Q: What does r2SCAN give for a ruthenium-for-rhodium substitution (Ru_Rh) in ThCr2Si2-type Rh2BaAs2 (10% Ru)?
A: The D(E) averaged from about 0.4 eV below to about 0.4 eV above EF is 0.609 states/eV per atom.

Q: What does r2SCAN give for a tantalum-for-titanium substitution (Ta_Ti) in MoTi2Sb (P4/mmm) (1 in 16)?
A: The D(E) averaged from about 0.4 eV below to about 0.4 eV above EF is 0.644 states/eV per atom.

Q: What does LDA give for TiHfSi (P31m)?
A: The D(E) averaged from about 0.4 eV below to about 0.4 eV above EF is 0.701 states/eV per atom.

Q: What does r2SCAN give for Ag7MgAu4Pt4 (R3m) (remark: doubtful)?
A: The D(E) averaged from about 0.4 eV below to about 0.4 eV above EF is 0.384 states/eV per atom.

Task: estimate the PBEsol result for a carbon-for-sulfur substitution (C_S) (4-fold site) in trivanadium tetrasulfide (V3S4) (P63/m) (1 in 16).
Answer: D(E) averaged from about 0.4 eV below to about 0.4 eV above EF 0.599 states/eV per atom

Task: estimate the HISS result for V5Se4 (I4/m) (remark: doubtful: a missing or small moment may come from starting with too little spin, or none).
Answer: D(E) averaged from about 0.4 eV below to about 0.4 eV above EF 0.357 states/eV per atom

Q: What does PBEsol give for Sc2TiN3 (I4/mmm)?
A: The D(E) averaged from about 0.4 eV below to about 0.4 eV above EF is 0.225 states/eV per atom.

Task: estimate the PBEsol result for Mo3NbZr2N6 (P312).
Answer: D(E) averaged from about 0.4 eV below to about 0.4 eV above EF 0.377 states/eV per atom

Q: What does HSE06 give for a neutral Nb-on-Sn antisite (next to 1 Hf, 4 Nb and 4 Zr) in HfZrNb2Sn2 (I4mm) (30-atom cell)?
A: The D(E) averaged from about 0.4 eV below to about 0.4 eV above EF is 0.488 states/eV per atom.

Task: estimate the OFR2 result for a neutral Pd vacancy in Pt6PdSn (P4/mmm) (32-atom cell).
Answer: D(E) averaged from about 0.4 eV below to about 0.4 eV above EF 0.992 states/eV per atom

Q: What does r²SCAN+SOC give for a tin-for-indium substitution (Sn_In) (site 2 of 2) in ordered In0.5Ga0.5Sb (C222) (1 in 9) (remark: doubtful: the cells may differ in a second way, such as a distortion that only some of them made, so their differences needn't come from the stated change)?
A: The D(E) averaged from about 0.4 eV below to about 0.4 eV above EF is 0.402 states/eV per atom.

Task: estimate the HSE06 result for a neutral antimony vacancy (V_Sb) (next to 2 B) in InB4Sb5 (Cm) (30-atom cell).
Answer: D(E) averaged from about 0.4 eV below to about 0.4 eV above EF 0.119 states/eV per atom

Q: What does HSE06 give for GaPtZr4 (P4/mcc)?
A: The D(E) averaged from about 0.4 eV below to about 0.4 eV above EF is 0.898 states/eV per atom.

Q: What does HSEsol give for Al2Mo3Ta3C4 (P-3m1)?
A: The D(E) averaged from about 0.4 eV below to about 0.4 eV above EF is 0.365 states/eV per atom.

Q: What does rev-vdW-DF2 give for Mg4Pd6SnPb (C2/m)?
A: The D(E) averaged from about 0.4 eV below to about 0.4 eV above EF is 0.373 states/eV per atom.

Task: estimate the SOGGA result for a neutral gallium vacancy (V_Ga) in Al2GaLa5 (I4/mcm) (32-atom cell).
Answer: D(E) averaged from about 0.4 eV below to about 0.4 eV above EF 1.095 states/eV per atom